Simulation summary

interstitial O atom in the subsurface layers of the Al/Ru-terminated RuAl(110) slab, weakest-bound of 8 O_ads per cell (10.5 nm⁻²) taken to its lowest-energy site with depth between 2.15 and 4.3 Å, the rest remaining O_ads / rev-vdW-DF2 / lowest of the three O normal-mode frequencies in a rigid host 241 1/cm / middle of the three vibrational frequencies of O (host atoms fixed) 384 1/cm / ν_max(O) (highest of 3 modes, fixed host) 641 1/cm